Calculated properties

Calculations on CaCrNiP2 in I-4m2 with r²SCAN yield a site-averaged Cr spin moment (incl. induced contributions) of 1.96 μB.